* monoclinic ZrO2 in P2_1/c, (Cl_O–H_i) defect complex, charge -1, spin 1/2, on the O site with 3 Zr at a mean 2.09 Å, about C1 symmetry, nucleus: Zr with 6 O at 2.04 to 2.38 Å, 1 H at 2.11 Å and 1 Cl at 2.73 Å, 3.56 Å from the atom with the most spin: HSE Voronoi spin population of the atom 0.020 electrons, s-orbital spin population in the atom's PAW sphere 0.002 electrons, atomic d spin population ρ_d (PAW sphere) 0.015 electrons
* wurtzite GaN, W_i center, charge +2, spin 1, about Cs symmetry, nucleus: W with 4 N at 1.96 to 2.54 Å and 1 Ga at 2.38 Å, part of the defect and with the most spin: PBEsol on HSE06 geometries (remark: transition-metal guests' couplings missed their lab check; the orbital term is left out, and may be large; the isotropic part lacks core polarization) b(¹⁸³W) (hyperfine tensor with A∥ = a + 2b) 14.5 MHz